Calculated properties

Calculations on an O atom (bonded to 3 In at 2.05 to 2.11 Å) in amorphous In2O3 (defect-free, quenched sample 1) with HSE06 on r²SCAN geometries (remark: such values missed their lab check; a learned potential made the glass) yield a quadrupole coupling C_Q of ¹⁷O of 4.65 MHz.

With LAK on r²SCAN geometries, we obtain for an O atom (bonded to 1 In and 3 Zn at 1.97 to 2.13 Å) in amorphous oxide with a metal composition of In:Ga:Zn = 5:1:6 (defect-free, quenched sample 4) (remark: such values missed their lab check; a learned potential made the glass) a quadrupole coupling C_Q of ¹⁷O of 2.92 MHz.

With r²SCAN, we obtain for an O atom (of a hydroxyl; neighbours Ga at 1.98 Å (which has 5 O), Zn at 2.04 Å (5 O), Ga at 2.26 Å (5 O); H at 0.967 Å; 0.97 Å from the defect) at interstitial H (charge +1; as a hydroxyl; nearest metals Zn at 2.4 Å, Ga at 2.6 Å, Ga at 2.6 Å, In at 3.1 Å and Zn at 3.2 Å) in reduced-density amorphous InGaZnO4 (ρ = 5.53 g cm⁻³) (remark: such values missed their lab check; a learned potential made the glass) a quadrupole coupling C_Q of ¹⁷O of -6.29 MHz and a field-gradient asymmetry η of 0.53.

With HSE06 on r²SCAN geometries, we obtain for an O atom (bonded to 1 In and 2 Ga; to 2 In and 2 Ga without the defect; 2.13 Å from the defect) at an O vacancy (charge +2; the missing O was bonded to 2 In and 1 Ga; nearest metals In at 2.2 Å, Ga at 2.3 Å, In at 2.6 Å, In at 3.0 Å and Ga at 3.4 Å) in amorphous oxide with a metal composition of In:Ga:Zn = 3:2:1 (remark: such values missed their lab check; a learned potential made the glass) a quadrupole coupling C_Q of ¹⁷O of 5.06 MHz.

Calculations on an O atom (bonded to 2 Ga and 1 Zn; 2.65 Å from the defect) at interstitial H (charge +1; as a hydroxyl; nearest metals Ga at 2.4 Å, Zn at 2.6 Å, Zn at 2.8 Å, Ga at 2.8 Å and In at 3.0 Å) in amorphous In-Ga-Zn oxide (In:Ga:Zn = 1:1:2) with r²SCAN (remark: such values missed their lab check; a learned potential made the glass) yield a quadrupole coupling C_Q of ¹⁷O of 5.72 MHz and a field-gradient asymmetry η of 0.45.

Calculations on an O atom (bonded to 1 Ga and 2 Zn at 1.84 to 2.03 Å) in amorphous Ga-Zn-O with Ga:Zn = 1:1 (defect-free, quenched sample 1) with r²SCAN (remark: such values missed their lab check; a learned potential made the glass) yield a quadrupole coupling C_Q of ¹⁷O of 3.68 MHz and a field-gradient asymmetry η of 0.18.

With LAK on r²SCAN geometries, we obtain for an O atom (bonded to 3 In and 1 Zn at 1.99 to 2.34 Å) in amorphous oxide with a metal composition of In:Ga:Zn = 2:1:1 (defect-free, quenched sample 7) (remark: such values missed their lab check; a learned potential made the glass) a quadrupole coupling C_Q of ¹⁷O of 3.13 MHz.

With LAK on r²SCAN geometries, we obtain for an O atom (bonded to 1 In and 3 Zn; 3.26 Å from the defect) at an O vacancy (charge 0; the missing O was bonded to 1 In and 4 Zn; nearest metals Zn at 1.7 Å, Zn at 1.7 Å, In at 2.3 Å, Zn at 2.3 Å and Zn at 2.4 Å) in amorphous In-Zn-O with In:Zn = 1:5 (remark: such values missed their lab check; a learned potential made the glass; it may ionize in a larger cell) a quadrupole coupling C_Q of ¹⁷O of 2.08 MHz.

With HSE06 on r²SCAN geometries, we obtain for an O atom (bonded to 1 In and 3 Zn; 4.00 Å from the defect) at an O vacancy holding two H (charge +2; as one H on metal and a hydroxyl; the missing O was bonded to 2 Ga and 1 Zn; nearest metals Ga at 1.8 Å, Zn at 1.9 Å, Ga at 2.0 Å, Ga at 3.2 Å and Ga at 3.4 Å) in amorphous In-Ga-Zn oxide (In:Ga:Zn = 1:1:4) (remark: such values missed their lab check; a learned potential made the glass) a quadrupole coupling C_Q of ¹⁷O of 1.93 MHz.

Calculations on an O atom (of a hydroxyl; neighbours Ga at 1.96 Å (which has 4 O), In at 2.28 Å (5 O), In at 2.35 Å (5 O); H at 0.972 Å; 0.97 Å from the defect) at interstitial H (charge +1; as a hydroxyl; nearest metals Ga at 2.4 Å, In at 2.7 Å, In at 2.7 Å, Ga at 2.9 Å and Ga at 3.1 Å) in amorphous In-Ga-Zn oxide (In:Ga:Zn = 4:1:1) with HSE06 on r²SCAN geometries (remark: such values missed their lab check; a learned potential made the glass) yield a quadrupole coupling C_Q of ¹⁷O of -6.11 MHz and a field-gradient asymmetry η of 0.81.

Calculations on an O atom (bonded to 3 In and 1 Zn; 2.51 Å from the defect) at an O vacancy holding two H (charge +2; as one H on metal and a hydroxyl; the missing O was bonded to 2 In, 1 Ga and 1 Zn; nearest metals Ga at 1.8 Å, In at 2.2 Å, Zn at 2.5 Å, In at 2.5 Å and In at 3.6 Å) in amorphous oxide with a metal composition of In:Ga:Zn = 2:3:1 with LAK on r²SCAN geometries (remark: such values missed their lab check; a learned potential made the glass) yield a quadrupole coupling C_Q of ¹⁷O of 2.74 MHz.

Calculations on an O atom (bonded to 2 Ga and 2 Zn; 3.77 Å from the defect) at interstitial H (charge +1; as a hydroxyl; nearest metals Ga at 2.5 Å, Ga at 2.6 Å, In at 2.9 Å, In at 3.3 Å and Zn at 3.5 Å) in amorphous In-Ga-Zn oxide (In:Ga:Zn = 1:3:2) with HSE06 on r²SCAN geometries (remark: such values missed their lab check; a learned potential made the glass; the sign means little, as η is near 1) yield a quadrupole coupling C_Q of ¹⁷O of 2.84 MHz.

With LAK on r²SCAN geometries, we obtain for an O atom (bonded to 1 In, 2 Ga and 1 Zn; 3.29 Å from the defect) at interstitial H (charge -1; as a hydroxyl; nearest metals Ga at 2.6 Å, In at 2.6 Å, Ga at 2.6 Å, In at 2.7 Å and Ga at 3.1 Å) in amorphous oxide with a metal composition of In:Ga:Zn = 2:2:1 (remark: such values missed their lab check; a learned potential made the glass; it may ionize in a larger cell; metals trap two of the electrons, and in HSE06 such forms are almost never as stable as charge +1) a quadrupole coupling C_Q of ¹⁷O of 3.49 MHz.

With r²SCAN, we obtain for an O atom (bonded to 3 In; to 4 In without the defect; 2.46 Å from the defect) at an O vacancy holding two H (charge +2; as one H on metal and a hydroxyl; the missing O was bonded to 4 In; nearest metals In at 2.0 Å, In at 2.1 Å, In at 2.4 Å, In at 2.6 Å and In at 3.5 Å) in amorphous In-Zn-O with In:Zn = 1:1 (remark: such values missed their lab check; a learned potential made the glass) a quadrupole coupling C_Q of ¹⁷O of 4.49 MHz and a field-gradient asymmetry η of 0.39.

Calculations on an O atom (bonded to 1 In and 3 Zn; 3.93 Å from the defect) at an O vacancy (charge 0; the missing O was bonded to 2 In and 3 Zn; nearest metals Zn at 2.0 Å, In at 2.0 Å, Zn at 2.1 Å, In at 2.2 Å and Zn at 2.5 Å) in amorphous In-Zn-O with In:Zn = 1:2 with HSE06 on r²SCAN geometries (remark: such values missed their lab check; a learned potential made the glass; it may ionize in a larger cell) yield a quadrupole coupling C_Q of ¹⁷O of 2.28 MHz.

With HSE06 on r²SCAN geometries, we obtain for an O atom (bonded to 3 Ga; 1.45 Å from the defect) at an O vacancy (charge +2; the missing O was bonded to 1 In and 2 Ga; nearest metals Ga at 1.7 Å, Ga at 1.8 Å, In at 2.1 Å, Ga at 3.0 Å and Ga at 3.2 Å) in amorphous In-Ga oxide (In:Ga = 1:1) (remark: such values missed their lab check; a learned potential made the glass) a quadrupole coupling C_Q of ¹⁷O of 4.83 MHz.

With r²SCAN, we obtain for an O atom (bonded to 2 In and 1 Ga; 2.31 Å from the defect) at an O vacancy (charge +2; the missing O was bonded to 2 In, 1 Ga and 1 Zn; nearest metals In at 2.2 Å, Ga at 2.3 Å, In at 2.3 Å, Zn at 2.9 Å and Zn at 3.4 Å) in amorphous oxide with a metal composition of In:Ga:Zn = 2:1:3 (remark: such values missed their lab check; a learned potential made the glass; includes a lasting rearrangement of the glass) a quadrupole coupling C_Q of ¹⁷O of 4.36 MHz and a field-gradient asymmetry η of 0.52.

Calculations on an O atom (bonded to 4 Zn; 2.46 Å from the defect) at interstitial H (charge -1; as H on metal; nearest metals Zn at 1.7 Å, Zn at 1.8 Å, Zn at 2.5 Å, Zn at 2.6 Å and Zn at 3.0 Å) in amorphous In-Zn oxide (In:Zn = 1:3) with LAK on r²SCAN geometries (remark: such values missed their lab check; a learned potential made the glass; usually not the lowest form at this charge; includes a lasting rearrangement of the glass) yield a quadrupole coupling C_Q of ¹⁷O of -2.04 MHz.

With HSE06 on r²SCAN geometries, we obtain for an O atom (bonded to 2 Ga and 1 Zn; 2.71 Å from the defect) at an O vacancy (charge 0; the missing O was bonded to 2 Ga and 2 Zn; nearest metals Ga at 1.5 Å, Ga at 1.7 Å, Zn at 2.5 Å, Zn at 2.6 Å and Ga at 3.3 Å) in amorphous Ga-Zn oxide (Ga:Zn = 5:1) (remark: such values missed their lab check; a learned potential made the glass) a quadrupole coupling C_Q of ¹⁷O of 5.98 MHz.

Calculations on an O atom (bonded to 3 In and 1 Ga; to 3 In without the defect; 3.04 Å from the defect) at an O vacancy holding one H (charge -1; as H on metal; the missing O was bonded to 3 In and 1 Ga; nearest metals In at 2.1 Å, Ga at 2.2 Å, In at 2.5 Å, In at 2.7 Å and In at 3.7 Å) in amorphous In-Ga-O with In:Ga = 3:1 with LAK on r²SCAN geometries (remark: such values missed their lab check; a learned potential made the glass; it may ionize in a larger cell; metals trap two of the electrons, and in HSE06 such forms are almost never as stable as charge +1) yield a quadrupole coupling C_Q of ¹⁷O of -2.68 MHz.

With r²SCAN, we obtain for an O atom (bonded to 3 Ga; 2.43 Å from the defect) at an O vacancy holding two H (charge +2; as one H on metal and a hydroxyl; the missing O was bonded to 4 Ga; nearest metals Ga at 1.8 Å, Ga at 2.1 Å, Ga at 2.2 Å, Ga at 2.4 Å and Ga at 3.3 Å) in amorphous Ga2O3 (remark: such values missed their lab check; a learned potential made the glass) a quadrupole coupling C_Q of ¹⁷O of 4.29 MHz and a field-gradient asymmetry η of 0.61.

With r²SCAN, we obtain for an O atom (bonded to 1 Ga and 2 Zn; 2.80 Å from the defect) at an O vacancy holding two H (charge 0; as two H on metals; the missing O was bonded to 1 Ga and 3 Zn; nearest metals Ga at 1.9 Å, Zn at 2.0 Å, Zn at 2.0 Å, Zn at 2.3 Å and Ga at 3.4 Å) in amorphous In-Ga-Zn oxide (In:Ga:Zn = 1:3:6) (remark: such values missed their lab check; a learned potential made the glass; the sign means little, as η is near 1) a quadrupole coupling C_Q of ¹⁷O of 4.25 MHz and a field-gradient asymmetry η of 0.90.

With LAK on r²SCAN geometries, we obtain for an O atom (bonded to 3 In and 1 Zn; 3.42 Å from the defect) at interstitial H (charge -1; as a hydroxyl; nearest metals Zn at 2.4 Å, Zn at 2.4 Å, In at 2.7 Å, In at 2.7 Å and Ga at 2.7 Å) in amorphous In-Ga-Zn oxide (In:Ga:Zn = 5:1:3) (remark: such values missed their lab check; a learned potential made the glass; it may ionize in a larger cell; metals trap two of the electrons, and in HSE06 such forms are almost never as stable as charge +1; the sign means little, as η is near 1) a quadrupole coupling C_Q of ¹⁷O of -1.69 MHz.

Calculations on an O atom (bonded to 1 In and 2 Ga; 3.28 Å from the defect) at interstitial H (charge -1; as H on metal; nearest metals Ga at 1.6 Å, Ga at 2.5 Å, In at 2.7 Å, Ga at 2.9 Å and Ga at 3.4 Å) in amorphous oxide with a metal composition of In:Ga:Zn = 1:4:1 with r²SCAN (remark: such values missed their lab check; a learned potential made the glass; usually not the lowest form at this charge) yield a quadrupole coupling C_Q of ¹⁷O of 5.15 MHz and a field-gradient asymmetry η of 0.44.